rhombohedral BaTiO3, In_Ti defect, 25% In doping by DFT-HSE06 => calculated widest gap near the Fermi level 4.146 eV, calculated gap between filled and empty levels 0.000 eV; vs observed: undoped BaTiO3 (tetragonal, P4mm): band gap = 3.3 eV